First-principles data

Task: estimate the ωB97M-V//ωB97X-D3(BJ) result for the gas-phase dissociative ionization e⁻ + Ni(OH)(iPr-amd) → Ni(OH) + iPr-amd⁺ (rearranged) + 2 e⁻ (iPr-amd: N,N'-diisopropylacetamidinato) (remark: not checked against measurements).
Answer: thermodynamic energy threshold E<sub>thr</sub> at 0 K 9.24 eV

Task: estimate the B2GP-PLYP-D3(BJ)//ωB97X-D3(BJ) result for the gas-phase ion-pair formation e⁻ + W(CO)5(NMe3) → W(CO)4(NMe3)⁻ + CO⁺ + e⁻ (remark: not checked against measurements).
Answer: thermodynamic energy threshold E<sub>thr</sub> at 0 K 14.65 eV

Task: estimate the CCSD(T)//ωB97X-D3(BJ) result for the gas-phase dissociative ionization e⁻ + Sn(OH)(Me-amd) → Sn(Me-amd) + OH⁺ + 2 e⁻ (Me-amd: N,N'-dimethylacetamidinato) (remark: not checked against measurements).
Answer: thermodynamic energy threshold E<sub>thr</sub> at 0 K 16.90 eV

Q: What does CCSD(T)//ωB97X-D3(BJ) give for the gas-phase dissociative electron attachment e⁻ + CoCl2(NCMe) → CoCl2⁻ + MeCN (NCMe: acetonitrile) (remark: not checked against measurements)?
A: The thermodynamic energy threshold E<sub>thr</sub> at 0 K is -1.55 eV.

Task: estimate the ωB97M-V//ωB97X-D3(BJ) result for the gas-phase dissociative ionization e⁻ + Ti(NMe2)(OH)2 → Ti(OH)2 + NMe2⁺ (rearranged) + 2 e⁻ (remark: not checked against measurements).
Answer: thermodynamic energy threshold E<sub>thr</sub> at 0 K 9.22 eV

Q: What does B2GP-PLYP-D3(BJ)//ωB97X-D3(BJ) give for the gas-phase ion-pair formation e⁻ + Ga(NH2)(NHtBu)2 → Ga(NHtBu)2⁺ + NH2⁻ + e⁻ (remark: not checked against measurements)?
A: The thermodynamic energy threshold E<sub>thr</sub> at 0 K is 8.89 eV.

Task: estimate the CCSD(T)//ωB97X-D3(BJ) result for the gas-phase dissociative electron attachment e⁻ + InBr3(NHMe2) → InBr2(NHMe2)⁻ + Br (remark: not checked against measurements).
Answer: thermodynamic energy threshold E<sub>thr</sub> at 0 K 0.79 eV

Q: What does r2SCAN-D4//ωB97X-D3(BJ) give for the gas-phase dissociative ionization e⁻ + SbH2(OSiMe3) → SbH(OSiMe3) + H⁺ + 2 e⁻ (remark: not checked against measurements)?
A: The thermodynamic energy threshold E<sub>thr</sub> at 0 K is 16.23 eV.

Q: What does CCSD(T)//ωB97X-D3(BJ) give for the gas-phase dissociative electron attachment e⁻ + Si(NEtMe)(OMe)2 → Si(OMe)2 + NEtMe⁻ (remark: not checked against measurements)?
A: The thermodynamic energy threshold E<sub>thr</sub> at 0 K is 1.32 eV.

Q: What does CCSD(T)//ωB97X-D3(BJ) give for the gas-phase DEA channel SbCl<sub>3</sub>(py) + e⁻ → Cl⁻ + SbCl<sub>2</sub>(py) (py: pyridine) (remark: not checked against measurements)?
A: The thermodynamic energy threshold E<sub>thr</sub> at 0 K is -0.06 eV.

Q: What does CCSD(T)//ωB97X-D3(BJ) give for the gas-phase dissociative ionization e⁻ + ZnMe2(NCMe) → ZnMe2⁺ + MeCN + 2 e⁻ (NCMe: acetonitrile) (remark: not checked against measurements)?
A: The thermodynamic energy threshold E<sub>thr</sub> at 0 K is 9.22 eV.

Q: What does PBE0-D3(BJ)//ωB97X-D3(BJ) give for the gas-phase DEA pathway from BCl<sub>2</sub>(NC<sub>4</sub>H<sub>8</sub>) to the fragment anion NC<sub>4</sub>H<sub>8</sub>⁻ and its neutral counterpart BCl<sub>2</sub> (ligand: pyrrolidino) (remark: not checked against measurements)?
A: The thermodynamic energy threshold E<sub>thr</sub> at 0 K is 4.80 eV.